r2SCAN gives CuAg24Sn7 (Imm2) a density of 9.79 g/cm³, an energy above competing phases of 33 meV/atom, a cohesive energy of 2.95 eV/atom and a states at Fermi level of 0.27 per eV per atom.
r2SCAN+U gives FeYBa2O5 (P21/c) a formation energy of -2.95 eV per atom.